First-principles data

crystal; symmetry; measured; functional; result
K2Se3; Cmc21; density = 3.31 g/cm³ (directly measured, not X-ray density); r2SCAN meta-GGA; "density 3.39 g/cm³; energy relative to the most stable decomposition products -30 meV atom⁻¹; atomization energy per atom 2.82 eV/atom"
BaMgSbH; P3m1; -; r2SCAN meta-GGA; "density 4.58 g/cm³; atomization energy per atom 3.07 eV/atom"